First-principles data

* galena (PbS) [Fm-3m], (110) surface, 12.7 Å film: PBE CBM depth below vacuum 3.39 eV; vs measured: PbS (Fm-3m): electron affinity 4.6 eV (300 K)